{"formula": "IrRh7", "sg": "Fm-3m", "xc": "PET-MAD-S 1.6 (machine-learned potential)", "ΔE_f [eV/atom]": 0.00}
{"formula": "InGaPSb", "sg": "R3m, #160", "xc": "DFT (r2SCAN)", "ΔE_f [eV/atom]": -0.23}
{"formula": "Ga4AlAsBi4", "sg": "R3m", "xc": "SOGGA", "remark": "doubtful: it includes the strain energy of another functional's geometry", "ΔE_f [eV/atom]": 0.08}
{"formula": "TaVCu₆Zn₄", "sg": "I4/mmm, #139", "xc": "SG4", "ΔE_f [eV/atom]": -0.03}
{"formula": "Hg₂PbGeP₄", "sg": "I4̄, #82", "xc": "WC", "ΔE_f [eV/atom]": 0.10}
{"formula": "TaGe₂", "sg": "I4/mmm, #139", "xc": "DFT (PBEsol)", "ΔE_f [eV/atom]": -0.28}
{"formula": "PbSi₅C₆", "sg": "C222, #21", "xc": "DFT (LDA)", "ΔE_f [eV/atom]": 0.09}
{"formula": "wurtzite-derived β-CuGaO₂", "xc": "DFT (r2SCAN)", "ΔE_f [eV/atom]": -1.34}
{"formula": "InGa₂BSb₄", "sg": "R3m, #160", "xc": "DFT (PBEsol)", "ΔE_f [eV/atom]": 0.17}
{"formula": "Zn₂PtAg", "sg": "P4/mmm, #123", "xc": "SevenNet-l3i5 (machine-learned potential)", "ΔE_f [eV/atom]": -0.32}
{"formula": "Cd₄MgBeS₂Se₄", "sg": "Cm, #8", "xc": "optB86b-vdW", "remark": "doubtful: it includes the strain energy of another functional's geometry", "ΔE_f [eV/atom]": -0.75}
{"formula": "In₂AlGaSbAs₃", "sg": "Cm, #8", "xc": "PET-OMat-S (machine-learned potential)", "ΔE_f [eV/atom]": -0.24}
{"formula": "Pb₂Sn₂Se₃Te", "sg": "Cm, #8", "xc": "DFT (PBEsol)", "ΔE_f [eV/atom]": -0.44}
{"formula": "Ni₃Cu₂Ge", "sg": "Cmmm, #65", "xc": "DFT (LDA)", "remark": "doubtful: it includes the strain energy of another functional's geometry", "ΔE_f [eV/atom]": -0.18}
{"formula": "CrFeCoSi", "sg": "F-43m", "xc": "DFT (LDA)", "ΔE_f [eV/atom]": -0.36}
{"formula": "Mg₃CdS₃Se", "sg": "Cm, #8", "xc": "DFT (r2SCAN)", "ΔE_f [eV/atom]": -1.41}
{"formula": "Ta₄AsP₇", "sg": "P1, #1", "xc": "MACE-MPA-0 (machine-learned potential)", "ΔE_f [eV/atom]": -0.59}
{"formula": "VFeCoSi", "sg": "F-43m", "xc": "DFT (LDA)", "ΔE_f [eV/atom]": -0.49}
{"formula": "MgHfPd₂", "sg": "Fm3̄m, #225", "xc": "hybrid DFT (HSE06)", "ΔE_f [eV/atom]": -0.82}
{"formula": "YAl₂CNO", "sg": "R3̄m, #166", "xc": "rSCAN", "remark": "doubtful: it includes the strain energy of another functional's geometry", "ΔE_f [eV/atom]": -1.80}
{"formula": "CsLi2F3", "sg": "I4/mmm", "xc": "DFT (PBEsol)", "ΔE_f [eV/atom]": -2.83}
{"formula": "TaNbMoP3", "sg": "R3", "xc": "DFT (r2SCAN)", "ΔE_f [eV/atom]": -0.93}
{"formula": "InGeI₂Br", "sg": "Cm, #8", "xc": "r2SCAN+rVV10", "ΔE_f [eV/atom]": -0.67}
{"formula": "TaNbB₄", "sg": "Pmma, #51", "case": "superlattice period 2 + 2", "xc": "optB88-vdW", "remark": "doubtful: it includes the strain energy of another functional's geometry", "ΔE_f [eV/atom]": -0.65}
{"formula": "SrZn₂Ag₃", "sg": "P6/mmm, #191", "xc": "MACE-MPA-0 (machine-learned potential)", "ΔE_f [eV/atom]": -0.22}
{"formula": "MgSn₄Se₅", "sg": "R3̄m, #166", "xc": "hybrid DFT (HSE06)", "ΔE_f [eV/atom]": -0.56}
{"formula": "RhPdZn₂", "sg": "P4/mmm, #123", "xc": "WC", "remark": "doubtful: it includes the strain energy of another functional's geometry", "ΔE_f [eV/atom]": -0.52}
{"formula": "Al₆P₂As₃Sb", "sg": "P3m1, #156", "xc": "MS1", "ΔE_f [eV/atom]": -0.56}
{"formula": "ScInN₂", "sg": "P2/m, #10", "xc": "DFT (r2SCAN)", "ΔE_f [eV/atom]": -1.02}
{"formula": "Ti₄PdPt₃Ge₄", "sg": "P4̄3m, #215", "xc": "hybrid DFT (HSE06)", "ΔE_f [eV/atom]": -0.97}
{"formula": "WMo₂S₂Se₄", "sg": "Cm, #8", "xc": "r2SCAN+D3(BJ)", "ΔE_f [eV/atom]": -0.82}
{"formula": "TiSiC₂", "sg": "P6₃mc, #186", "xc": "PET-OMat-S (machine-learned potential)", "ΔE_f [eV/atom]": -0.10}